First-principles data

According to PBEsol (partly with r2SCAN force constants) + T-matrix and Boltzmann transport, the W_{B} defect in zinc-blende boron monophosphide (space group F-43m, #216) (q = -1, without phonon-carrier scattering) (remark: the same calculation in r2SCAN missed its lab check on dopants that give free carriers; from a small supercell, whose images affect the defect strongly) has a threshold defect concentration (lowering the lattice thermal conductivity at 300 K by 10%) of 9.4e+17 cm⁻³ and a threshold defect concentration (lowering the lattice thermal conductivity at 300 K by 50%) of 1.8e+19 cm⁻³.
At the harmonic transition-state theory on rev-vdW-DF2 level, dissociation of adsorbed AlH(N(CH3)2) into adsorbed AlH and adsorbed N(CH3)2 on Al/Rh-terminated RhAl(110) (remark: this method missed its lab check on barriers) shows a log10 of the forward rate constant in s⁻¹ (200 °C) of 1.4, a log10 of the forward rate constant in s⁻¹ (300 °C) of 3.1, a log10 of the forward rate constant in s⁻¹ (400 °C) of 4.3 and a log10 of the backward rate constant in s⁻¹ (300 °C, per site at unit coverages) of 10.8.
At the HSE06 on r2SCAN+rVV10 geometries level, Pca2_1 Hf0.5Zr0.5O2:(Al,Y) with 3.12% Al and 3.12% Y on the cation sublattice and 1.56% charge-compensating V_O on the O sublattice (stress-free, single Hf15Zr15AlYO63 special quasirandom structure, lowest-barrier path found without constraints for polarization reversal in 32 formula units) (remark: not checked against measurements) shows a switching barrier of 28.1 meV per formula unit.
At the GGA-PBEsol level, CdSnO3 crystallized in a perovskite lattice (single-domain Pnma phase at 0 K, lattice fixed at its stress-free parameters, a ≤ b ≤ c in pseudocubic notation) (remark: not checked against measurements; the gap is narrow, which makes responses unsure) shows a permittivity between fields of ±1 MV/cm (along c) of 90.2, a polarization induced by 1 MV/cm (along c) of 7.89 μC/cm² and an energy density stored at 1 MV/cm (along c) of 3.54 J/cm³.
At the r2SCAN+rVV10 level, an isolated slab with 8 metal-atom layers built from bulk ferroelectric Pca21 HfO2 in the (101) orientation (slab at -1.5% equibiaxial strain, polar axis along [001], coverage of 1 OH⁻ (positive face) and 1 H⁺ (negative face) per 35 Å²) (remark: not checked against measurements) shows a polar displacement in the film's middle as a share of the bulk's (along the bulk's direction) of 109 %, a polar displacement of the cations relative to the anions in the film's middle (in-plane magnitude) of 0.222 Å and a polar displacement of the cations relative to the anions in the film's middle (toward the positive face) of 0.237 Å.
According to r²SCAN, a freestanding (001) thin film (t = 1.76 nm) of tantalum monoarsenide (space group I41md, #109) (asymmetric slab of 12 atomic layers, Ta-terminated top surface, T = 300 K, transport along the lower-conductance in-plane <100> direction, projected onto atomic spheres) (remark: magnetic here, unlike the bulk, perhaps spuriously) has a share of the ballistic conductance (layer 7 from the top, Ta) of 10.0 %, a share of the ballistic conductance (layer 8 from the top, As) of 1.6 %, a share of the ballistic conductance (layer 9 from the top, Ta) of 8.3 %, a share of the ballistic conductance (layer 10 from the top, As) of 2.3 %, a share of the ballistic conductance (layer 11 from the top, Ta) of 9.6 % and a share of the ballistic conductance (layer 12 from the top, As) of 11.8 %.
At the B2GP-PLYP-D3(BJ)//ωB97X-D3(BJ) level, the gas-phase dissociation ZnMe2 → ZnMe + CH3 (remark: not checked against measurements) shows a bond dissociation energy at 0 K of 3.08 eV.
At the r²SCAN level, the fcc Cu(111)/O/fcc Cu(111) junction with 45.2 O atoms per nm² (bottom layer named first, in-plane close-packed rows parallel, upper lead aligned with lower lead) (remark: an idealized interface; a lower structure may exist) shows a mean Bader charge of the interlayer's O atoms of -1.12 e and a shortest O-Cu distance of 1.80 Å.
According to r²SCAN, interstitial molecular O2 in amorphous In-Ga-Zn-O with In:Ga:Zn of 10:1:1 (at the edge of a void, settling at charge 0 as a triplet O2 molecule attached by a 2.49 Å O–Zn bond, the remaining O having zero metal coordination) (remark: a learned potential made the glass; not checked against measurements, and a related check on crystals missed; one site in one model; includes a lasting rearrangement of the glass) has a transition level below conduction band (0/-2) of 0.38 eV, a transition level below conduction band (0/-1) of 0.15 eV and a transition level below conduction band (-1/-2) of 0.62 eV.
According to HSE, the P_{i} defect in cubic boron monoarsenide (defect charge of -1) (remark: from a small supercell, whose images affect the defect strongly) has a distance from P to B (the nearest B) of 1.87 Å, a stretching force constant between P and B (the nearest B) of 14.6 eV/Å², a distance from P to B (the 2nd nearest B) of 1.91 Å, a stretching force constant between P and B (the 2nd nearest B) of 12.1 eV/Å², a distance from P to As (the nearest As) of 2.09 Å and a stretching force constant between P and As (the nearest As) of 20.8 eV/Å².
At the scalar-relativistic ωB97M-V level, a neutral Li atom interacting with a neutral Se atom in vacuum (lowest-energy state found, with respect to the isolated atoms) (remark: not checked against measurements) shows an interaction energy (0.1 Å apart) of 7176.7 eV, an interaction energy (0.125 Å apart) of 4989.0 eV, an interaction energy (0.15 Å apart) of 3617.0 eV, an interaction energy (0.2 Å apart) of 2060.7 eV, an interaction energy (0.25 Å apart) of 1278.7 eV and an interaction energy (0.3 Å apart) of 853.2 eV.
According to PBEsol on r2SCAN geometries, shear displacement of 1/6[11-2] across the (111) slip plane in beryllium selenide (space group F-43m, #216) (glide set) (remark: not checked against measurements) has a unstable stacking fault energy (relaxed only along the normal) of 1059 mJ/m² and a fault energy after the whole slip (relaxed only along the normal) of 26.7 mJ/m².
According to rev-vdW-DF2//r2SCAN+rVV10, the etch step *Zn + *OH + HF(g) → *Zn-F + H2O(g) (HF turning OH into H2O, with its F going to Zn; once the site has reacted with 1 HF) on bare amorphous InGaZnO4 (1.16 nm² cell) (remark: not checked against measurements; one patch of a glass that a learned potential made) has an adsorption energy before reaction (negative if bound) of -0.17 eV and a reaction energy (from the separated reactants to the separated products, at the best site found) of 0.27 eV.
According to rev-vdW-DF2//r2SCAN+rVV10, the reaction MoF6 → MoF5* + F* (dissociative adsorption) on unpassivated Ru(0001) surface (lateral cell area of 1.01 nm²) (remark: r2SCAN+rVV10 missed its lab check on barriers; a barrierless path may exist) has an activation barrier (from the adsorbed state) of 0.05 eV, a transition-state energy (relative to the separated reactants) of -1.45 eV, a reverse barrier of 0.45 eV and an overall barrier (largest rise from any state to a later one) of 0.05 eV.
According to r2SCAN+rVV10, a surface Ni atom (bonded to 6 Al and 4 Ni, and to C of the adsorbate; 0.1 Å below the adsorbate-free surface's top heavy atom; one of 2 alike) beside intact adsorbed CH3 on bare (110) face of NiAl (1.08 nm⁻² coverage) has a shortest bond length Ni-Al of 2.42 Å, a longest bond length Ni-Al of 2.54 Å, a shortest bond length Ni-Ni of 2.71 Å, a longest bond length Ni-Ni of 2.94 Å and a bond length Ni-C (to the adsorbate) of 2.25 Å.
According to B3LYP-D4/C-PCM, the second intermediate in the aqueous cleavage of the Si-H bond of Si(GeH3)(OH)2-H (a cluster model of SiGe) by F⁻ (3 further explicit waters, etchant at 1 mol/L, associative path; at this point: with the bond broken and a new group on the center) has a Si-H distance (bond to the leaving group) of 3.425 Å, a Si-F distance (new bond) of 1.632 Å and an angle between the new bond and the bond to the leaving group of 135 degrees.
According to r2SCAN-D4//ωB97X-D3(BJ), the gas-phase dissociation BF3(py) → BF3 + pyridine (py: pyridine) (remark: not checked against measurements) has a bond dissociation energy at 0 K of 1.05 eV.
At the optB88-vdW//rev-vdW-DF2 level, CH2CHCH2 adlayer on the Mo(321) surface (lateral cell area: 1.11 nm²) shows a mean formation energy per adsorbate (0.9 per nm², against CH4(g) and H2(g)) of 1.06 eV, a mean formation energy per adsorbate (1.8 per nm², against CH4(g) and H2(g)) of 1.06 eV, a mean formation energy per adsorbate (2.7 per nm², against CH4(g) and H2(g)) of 1.22 eV, a mean formation energy per adsorbate (3.6 per nm², against CH4(g) and H2(g)) of 1.32 eV, a mean formation energy per adsorbate (4.5 per nm², against CH4(g) and H2(g)) of 1.74 eV and a mean formation energy per adsorbate (5.4 per nm², against CH4(g) and H2(g)) of 2.09 eV.
At the LAK on r2SCAN geometries level, an O atom (bonded to 3 In; 2.99 Å from the defect) at an O vacancy holding one H (charge -1; as H on metal; the missing O was bonded to 1 Ga and 2 Zn; nearest metals Zn at 2.0 Å, Zn at 2.0 Å, Ga at 2.1 Å, In at 2.6 Å and Ga at 3.3 Å) in amorphous indium gallium zinc oxide with an atomic ratio of In:Ga:Zn = 5:1:3 (remark: such values missed their lab check; a learned potential made the glass; metals trap two of the electrons, and in HSE06 such forms are almost never as stable as charge +1) shows a quadrupole coupling C_Q of ¹⁷O of 5.08 MHz.
At the GGA-PBEsol level, a rutile TiO2 supercell (8 formula units) containing 1 oxygen vacancy and 2 In substituting for Ti (stress-free orthorhombic cell (Imm2), most stable ordering examined, axes of the rutile prototype with a ≤ b) (remark: not checked against measurements; undoped rutile TiO2 comes out much too soft; includes local shifts around the defects) shows a mean polar displacement of Ti along a of 0.071 Å, a mean polar displacement of Ti along b of 0.071 Å, a mean polar displacement of Ti along c of 0.000 Å and an ionic polarization from formal charges of 10.8 μC/cm².
According to r²SCAN, ZrO2:B (Pca2₁, 6.25% cation-site substitution, 1.56% of O sites vacant for charge balance) (σ = 0, Zr30B2O63 SQS (one configuration), homogeneous P reversal through Pbcm, O anions traversing the metal planes) (remark: not checked against measurements) has a switching barrier of 115.1 meV per formula unit, an energy of the reversed state relative to the start, with the dopants left in place of 15.7 meV per formula unit and a spontaneous polarization (half the charge switched along c) of 63.3 μC/cm².
According to harmonic transition-state theory on r2SCAN+rVV10//rev-vdW-DF2, the elementary step CH2CHCHCHO* + O* → CH2CHCHCO* + OH* on Rh(111) (remark: the same calculation in rev-vdW-DF2 missed its lab check on barriers; the slab's lower magnetic state isn't used) has a log10 of the forward rate constant in s⁻¹ (200 °C, per site at unit coverages) of -0.2, a log10 of the forward rate constant in s⁻¹ (300 °C, per site at unit coverages) of 2.2, a log10 of the forward rate constant in s⁻¹ (400 °C, per site at unit coverages) of 3.8 and a log10 of the backward rate constant in s⁻¹ (300 °C, per site at unit coverages) of 1.1.
At the DD-RSH-CAM level, the Ga_{W} defect in 2H-tungsten disulphide (remark: a lower state may be missing; this method missed its lab check) shows a transition level above valence band (0/-1) of 0.47 eV, a transition level below conduction band (0/-1) of 1.15 eV, a transition level above valence band (-1/-2) of 0.96 eV and a transition level below conduction band (-1/-2) of 0.66 eV.
At the r2SCAN ΔSCF on HSE06 geometries level, a Hf atom (bonded to 7 O at 2.08 to 2.42 Å; 6.0 Å into the amorphous HfO2 from the interface) in a stack of amorphous HfO2 on amorphous SiO2 (model 2) (remark: atoms' shifts narrowly missed their lab check; one small model of the interface; the frozen core made Hf's shifts 21% too large in test molecules) shows a core-level Hf 4f binding-energy shift (relative to the mean line inside the amorphous HfO2) of -0.06 eV.
At the GGA-PBEsol level, interstitial H in wurtzite GaN (space group P63mc) (charge +1) (remark: rough, as an atom is too loosely held to be harmonic) shows an on-site force constant of H (softest direction) of 1.1 eV/Å², an on-site force constant of H (intermediate direction) of 1.1 eV/Å² and an on-site force constant of H (stiffest direction) of 42.5 eV/Å².
At the PBE0-D3(BJ) level, the gas-phase reaction Ti(vinyl)Cl3 → TiCl3 + vinyl (remark: not checked against measurements) shows a bond dissociation enthalpy at 298 K of 240.1 kJ/mol and a reaction entropy at 298 K and 1 bar of 165 J/(mol K).
At the PBEsol on HSE06 geometries level, the N_{O} defect in sinoite (disilicon dinitride oxide) (charge +1, spin 1, about Cs symmetry, nucleus: N with 3 Si at 1.69 to 1.74 Å, 2.73 Å from the atom with the most spin, mean of 2 alike) (remark: HSE06, which gave the structure, may spread the hole too far) shows an isotropic ¹⁴N hyperfine coupling a of 3.46 MHz, an axial ¹⁴N hyperfine coupling b (A∥ = a + 2b) of 2.87 MHz, a quadrupole coupling eQVzz/h of ¹⁴N of -1.38 MHz and a net spin on the atom (in its Voronoi cell) of 0.108 electrons.
At the HSE level, V_O defect in amorphous Ga-Zn oxide, Ga/Zn = 1/2 (mean over samples, E_F = E_c, versus ½O2) (remark: a learned potential made the glass; not checked against measurements) shows a lowest formation energy plus long-range migration barrier (charge +2) of 4.66 eV.
At the rev-vdW-DF2 level, CCCCC* → CCCC* + C* on Ir(211) (remark: this method missed its lab check) shows an activation barrier from the adsorbed reactant of 1.36 eV.
According to r2SCAN with half a core hole, an O atom (neighbours Ga at 1.86 Å (which has 4 O), Zn at 1.93 Å (4 O), Zn at 1.98 Å (4 O), Zn at 2.27 Å (4 O); 2.73 Å from the defect) at an O vacancy (charge 0; the missing O was bonded to 1 Ga and 2 Zn; nearest metals Ga at 1.5 Å, Zn at 1.6 Å, Zn at 1.7 Å, Zn at 3.2 Å and Ga at 3.3 Å) in amorphous indium gallium zinc oxide with an atomic ratio of In:Ga:Zn = 1:1:2 (remark: such values missed their lab check; a learned potential made the glass) has a shift of the onset of the O K-edge absorption (relative to the same atom without the defect) of 0.05 eV and a shift of the centroid of the O K-edge absorption (relative to the same atom without the defect) of -0.13 eV.
At the HSE06 on r2SCAN geometries level, a Zn atom (bonded to 4 O; 3.18 Å from the defect) at interstitial H (charge -1; as a hydroxyl; nearest metals Ga at 2.5 Å, Ga at 2.6 Å, Ga at 2.9 Å, Ga at 3.0 Å and Zn at 3.2 Å) in amorphous indium gallium zinc oxide with an atomic ratio of In:Ga:Zn = 1:2:1 (remark: such values missed their lab check; a learned potential made the glass; metals trap two of the electrons, and in HSE06 such forms are almost never as stable as charge +1) shows a quadrupole coupling C_Q of ⁶⁷Zn of -14.1 MHz.
According to r2SCAN-D4//ωB97X-D3(BJ), the gas-phase dissociation Ir(hfac)(cod) → Ir(cod) + hfac (cod: 1,5-cyclooctadiene, hfac: hexafluoroacetylacetonato) (remark: not checked against measurements) has a bond dissociation energy at 0 K of 5.49 eV.